A-type lanthanum oxide, Ge substitutional on La, charge -3, atom: Ge with 2 O at 2.00 to 2.09 Å and 2 La at 3.15 to 3.24 Å, part of the defect by PBEsol ΔSCF on r²SCAN geometries (remark: such values missed their lab check) → Ge 2p XPS chemical shift vs. Ge on the La site (q = +1) -2.59 eV
intermediate in the gas-phase formation of WO(C2H5)F3 and Al(C2H5)2F from WOF4 and Al(C2H5)3 via ligand exchange, spin multiplicity 1, containing both the breaking and the forming bonds by r²SCAN-D4//ωB97X-D3(BJ) (ωB97X-V for some structures) (remark: not checked against measurements) → relative enthalpy at 298 K (vs. separated reactants) -73.2 kJ mol⁻¹
exchange reaction NbF5(g) + In(CH3)3(g) → Nb(CH3)F4(g) + In(CH3)2F(g) by PBE0-D3(BJ)//ωB97X-D3(BJ) (remark: not checked against measurements) → enthalpy of the singlet transition state for step 2 of 2 relative to the separated reactants at 298 K -40.7 kJ mol⁻¹
SnS-type SiTe monolayer, coherent switching, fixed cell by r²SCAN+rVV10 (remark: not checked against measurements; the gap closes away from the polar form, so it's sensitive to the k-mesh) → ferroelectric switching barrier 105.81 meV per 4-atom cell
amorphous In-Ga-Zn oxide (In:Ga:Zn = 2:1:3), In atom (bonded to 6 O; 3.97 Å from the defect) at interstitial H (charge -1; as H on metal; nearest metals Zn at 1.7 Å, Ga at 1.8 Å, In at 2.6 Å, Ga at 3.0 Å and Zn at 3.0 Å) by r²SCAN (remark: such values missed their lab check, which had only other elements; a learned potential made the glass; usually not the lowest form at this charge; the sign means little, as η is near 1) → QCC C_Q for In-115 136 MHz, asymmetry parameter η of the electric field gradient tensor 0.91
wurtzite AlN [P63mc], Cr on Al's site, charge 0, spin 3/2, about Cs symmetry, nucleus: N with 3 Al at 1.89 Å and 1 Cr at 1.97 Å, 1.97 Å from the atom with the most spin by r²SCAN on HSE06 geometries → ¹⁴N quadrupole coupling constant e²qQ/h 0.76 MHz, Voronoi spin population of the atom 0.022 electrons
AlHMe2 adsorbed on bare monoclinic ZrO2(-111), molecular adsorption, coverage 0.75 nm⁻² by r²SCAN+rVV10 → Bader net charge on the adsorbed molecule or its fragments 0.13 e, E_vac(after adsorption) − E_vac(before adsorption) 0.21 eV
a Si vacancy with added 3 H near the interface of HfO2 on Si(001), 3.1 Å into the Si from interface 1, the upper (001) face of Si against HfO2 by HSE06 (remark: one site in one model; not checked against measurements) → binding energy (positive if bound) relative to 3 separate atoms of interstitial H 7.9 Å into the Si (Fermi level at the CBM of Si) 5.68 eV